Crystal & Symmetry & Case & Functional & Surface energy σ [J/m^2] \\
\hline
tetragonal Ti₂WNi(110) slab & P4/mmm & 10.9-Å-thick slab & EAM (force field) & 1.80 \\